Within r2SCAN+U, Ba2CrNpO6 (Fm-3m) is found to have a modulus of the Cr atomic spin moment with SO coupling of 2.44 Bohr magnetons, a modulus of the Np atomic spin moment with SO coupling of 1.59 Bohr magnetons and a net spin magnetic moment including spin–orbit interaction of 1.18 μB per formula unit. Yb$_{2}$VF$_{8}$ (P$\bar{1}$) was studied in r2SCAN+U, where its modulus of the Yb atomic spin moment with SO coupling equals 0.44 Bohr magnetons and its modulus of the V atomic spin moment with SO coupling equals 1.59 Bohr magnetons. Within r2SCAN+U, CuTa$_{2}$(P$_{2}$O$_{7}$)$_{3}$ (P2$_{1}$/c) is found to have a modulus of the Cu atomic spin moment with SO coupling of 0.81 Bohr magnetons and a net spin magnetic moment including spin–orbit interaction of 1.00 μB per formula unit. Tl$_{2}$NpO$_{2}$F$_{4}$ (C2/m) was studied in DFT (r2SCAN), where its modulus of the Np atomic spin moment with SO coupling equals 0.75 Bohr magnetons and its net spin magnetic moment including spin–orbit interaction equals 0.94 μB per formula unit. PbBeCrF$_{6}$ (P1) was studied in r2SCAN+U, where its modulus of the Cr atomic spin moment with SO coupling equals 3.06 Bohr magnetons. Na3La2UTe6 (C2/m) was studied in r2SCAN+rVV10, where its modulus of the U atomic spin moment with SO coupling equals 2.64 Bohr magnetons. Within r2SCAN+U, Na$_{2}$FeIrO$_{6}$ (Cm) is found to have a modulus of the Fe atomic spin moment with SO coupling of 3.89 Bohr magnetons and a modulus of the Ir atomic spin moment with SO coupling of 0.52 Bohr magnetons. Within DFT (r2SCAN), RbIrTeO$_{6}$ (P312) is found to have a modulus of the Ir atomic spin moment with SO coupling of 0.80 Bohr magnetons.